DFT results

According to r²SCAN+U, PbCo2SbO6 in R3 has a calculated band gap of 2.62 eV.